When an orthorhombic perovskite CaIrO3(010) slab (slab: large) is calculated with RPBE, the NH3 adsorption energy using the revised PBE functional of Hammer, Hansen and Nørskov is -1.28 eV.